DFT results

ScInYN3 (space group P-3m1), C on the N site (next to 6 In), 5.56% C-doped
functional: LDA (VWN)
remark: doubtful: the moment doesn't fit the electron count, so bands are partly filled on this k-mesh
net spin magnetisation per cell: 0.875 μB
highest spin moment of any atom: 0.241 μB

Hf3S5Se (space group P3m1), Ta on the Hf site (site 3 of 3), 1 of 12 replaced
functional: PBEsol
remark: doubtful
net spin magnetisation per cell: 0.081 μB
highest spin moment of any atom: 0.046 μB

Sn4Ge2SeTe5 (space group P3m1), In on the Sn site (site 1 of 4), 1 of 12 replaced
functional: rev-vdW-DF2
remark: doubtful
net spin magnetisation per cell: 0.334 μB
highest spin moment of any atom: 0.052 μB

ScTaS6 (space group Pm), neutral Sc vacancy, simulation box of 32 atoms
functional: rev-vdW-DF2
remark: doubtful
net spin magnetisation per cell: 0.240 μB
highest spin moment of any atom: 0.047 μB

Y3AlN4 (space group P-43m), neutral Al vacancy, simulation box of 32 atoms
functional: r2SCAN
net spin magnetisation per cell: 2.995 μB
highest spin moment of any atom: 0.154 μB

monoclinic bismuth vanadate (space group C2/c), Sn on the Bi site, 1 of 4 replaced
functional: PBEsol
remark: doubtful: the moment doesn't fit the electron count, so bands are partly filled on this k-mesh
net spin magnetisation per cell: 0.768 μB
highest spin moment of any atom: 0.219 μB

MgZnGa4O8 (space group F-43m), neutral Ga vacancy, simulation box of 28 atoms
functional: PBEsol
net spin magnetisation per cell: 3.001 μB
highest spin moment of any atom: 0.393 μB

calcite-type manganese carbonate, Ga on the Mn site, 1 of 8 replaced
functional: LDA
net spin magnetisation per cell: 4 μB
highest spin moment of any atom: 4.750 μB

Al4PAsSb2 (space group R3m), neutral As vacancy, 32-atom cell
functional: HSE06
remark: doubtful
net spin magnetisation per cell: 0.497 μB
highest spin moment of any atom: 0.047 μB

Sb2SeTe2, P on the Se site in a sheet, 25% P-doped
functional: TPSS
remark: doubtful
net spin magnetisation per cell: 0.001 μB
highest spin moment of any atom: 0.000 μB

rhombohedral perovskite lanthanum aluminate, Cd on the Al site, 1 of 8 replaced
functional: SCAN
net spin magnetisation per cell: 1 μB
highest spin moment of any atom: 0.108 μB

CuPt-ordered InGaP2 (space group R3m), Ti substituting for In, 1 in 7
functional: LDA
net spin magnetisation per cell: 0.926 μB
highest spin moment of any atom: 0.814 μB

CuAlCr4S8 (space group I-4m2), neutral Cr vacancy, 28-atom cell
functional: r2SCAN
net spin magnetisation per cell: 18 μB
highest spin moment of any atom: 2.742 μB

CuIn2Al3O8 (space group P1), Hg on the In site (site 2 of 2), 1 of 4 replaced
functional: HSE06+D3(BJ)
net spin magnetisation per cell: 1.022 μB
highest spin moment of any atom: 0.458 μB

Rb2GeS3 (space group C2/m), Br on the S site (site 1 of 3), 16.7% Br-doped
functional: AM05
net spin magnetisation per cell: 1 μB
highest spin moment of any atom: 0.288 μB

TaCo2 (space group Fd-3m), Fe on the Co site, 1 of 16 replaced
functional: r2SCAN+rVV10
remark: doubtful
net spin magnetisation per cell: 24.08 μB